Formula	Space group	Theory	Remark	Total magnetic moment per atom [Bohr magnetons per atom]
DyPtAl	Pnma	r2SCAN	4f moments left out	0.00